rev-vdW-DF2 predicts that dissociation of adsorbed SiH$_{3}$CH$_{2}$CHCH$_{2}$ into adsorbed SiH$_{2}$CH$_{2}$CHCH$_{2}$ and an adsorbed H atom on Si-terminated PtSi(011) (axes b < a < c) (remark: this method missed its lab check; the saddle has no imaginary mode on a rigid slab; the barrier may be too low, as DFT didn't follow the whole path) has a forward barrier E$_{a}$,fwd, referenced to the adsorbed reactant of 0.34 eV and a transition-state energy referenced to the vapor-phase reactant of -1.37 eV. ωB97M-V//ωB97X-D3(BJ) predicts that the fragmentation of gas-phase Mo(OH)$_{3}$⁺ to OH⁺ and neutral Mo(OH)$_{2}$ (remark: not checked against measurements; a ground state's spin is unsure) has a D(0 K) of 9.91 eV. harmonic transition-state theory on RPBE//rev-vdW-DF2 gives the decomposition of surface-bound CF$_{2}$C(O)CCO to surface-bound CFC(O)CCO and fluorine adatom on Cu(111) a decadic logarithm of the forward rate coefficient in s⁻¹ at 200 °C of 5.9, a decadic logarithm of the forward rate coefficient in s⁻¹ at 300 °C of 7.2, a decadic logarithm of the forward rate coefficient in s⁻¹ at 400 °C of 8.1 and a log10 of the reverse rate constant in s⁻¹ at 300 °C, per site at unit coverages of 6.6. transition-state theory on HSE06-D3(BJ)//r²SCAN+rVV10 gives Hf(NO3)4 adsorbed on a full inhibitor layer of bis(dimethylamino)dimethylsilane (bound by SiMe2(NMe2)2 + H* → SiC4H12N* + C2H7N; 2.1 per nm²), less one molecule per cell, on non-crystalline SiO$_{2}$ with 4.1 surface OH groups per square nanometer (slab cell with a surface area of 1.45 nm²) (remark: not checked against measurements; one patch of a glass that a learned potential made; the reference layer relaxed to a lower form; the slab has a lower form; with estimated vibrations) an activation energy for molecular desorption from the Arrhenius equation at 250 °C of 0.70 eV, a log10 of the first-order rate constant for molecular desorption in s⁻¹ at 150 °C of 9.3, a log10 of the first-order rate constant for molecular desorption in s⁻¹ at 250 °C of 10.9 and a log10 of the first-order rate constant for molecular desorption in s⁻¹ at 350 °C of 12.0.